DFT results

Crystal  Space group  Case  Functional  Calculated band gap with spin-orbit coupling [eV]
LiAuCl2  R-3m  gap: HSE06, wavelength: 589, thickness: 500  HSE06, changed by as much as spin-orbit coupling changes PBE's  3.73